## cubic GeNiSn (F-43m, no. 216)
r2SCAN results
frequency of the highest optical mode at Γ in the computed cell: 208.4 cm^-1
ΔH_mix relative to NiSn2 (Fm-3m) and NiGe2 (Fm-3m): 34.77 meV/atom

## cubic GeRu (Pm-3m, no. 221)
r2SCAN results
frequency of the highest optical mode at Γ in the computed cell: 247.7 cm^-1
ν_VRH: 0.351
longitudinal wave velocity of the polycrystalline aggregate: 5.623 km/s
transverse elastic wave velocity in the polycrystal: 2.696 km/s
Debye temperature (elastic): 377.5 K